Formula & Space group & Case & Theory & Result \\
\hline
CaF2-type NiSi2 & - & Hf on the Ni site (Hf_{Ni}), on 1 of 8 sublattice sites & r2SCAN & density of states N(E) averaged over approximately E_F ± 0.4 eV 0.355 states/eV per atom \\
trigonal NbGe2 & P3_212 & Mn on the Ge site (Mn_{Ge}), on 1 of 18 sublattice sites & r2SCAN & density of states N(E) averaged over approximately E_F ± 0.4 eV 0.337 states/eV per atom; near-E_F spin polarization -2.64 %; total spin magnetic moment of the cell 3.963 μB; highest spin magnetic moment among all atomic sites 3.902 μB \\
rhombohedral InAuPd2Sc4 & R-3m & - & HSE06 & density of states N(E) averaged over approximately E_F ± 0.4 eV 0.523 states/eV per atom \\
tetragonal CoIrW2 & P4/mmm & neutral Ir vacancy (V_{Ir}), periodic cell with 32 atoms & PBEsol & density of states N(E) averaged over approximately E_F ± 0.4 eV 0.746 states/eV per atom \\
cubic V3P & Pm-3n & - & optB88-vdW & density of states N(E) averaged over approximately E_F ± 0.4 eV 0.842 states/eV per atom \\
tetragonal Al10Cu4Ru & I4/mmm & neutral C interstitial (C_{i}), periodic cell with 30 atoms & PBEsol & density of states N(E) averaged over approximately E_F ± 0.4 eV 0.296 states/eV per atom \\
SrMgIn2Al & I-4m2 & Sn substituting for Mg, 1 in 5 & HSE06 & density of states N(E) averaged over approximately E_F ± 0.4 eV 0.253 states/eV per atom \\
Ti5Ga2Sn & Fmmm & neutral Ti vacancy (site 1 of 3), 32-atom cell & r2SCAN & density of states N(E) averaged over approximately E_F ± 0.4 eV 1.075 states/eV per atom \\